heterogenite (HCoO₂) (space group R3̄m), (112̄0) surface, t_film = 11.4 Å by r²SCAN => magnetic moment per atom 0.25 Bohr magnetons per atom